1. hexagonal MoVN2 (space group P6_3/mmc): DFT-PBE lattice constant a 2.792 Å, lattice constant c 11.04 Å
2. CuPt-ordered GaAlAs2(11-20), thickness t = 12.2 Å: WC ionization potential 5.08 eV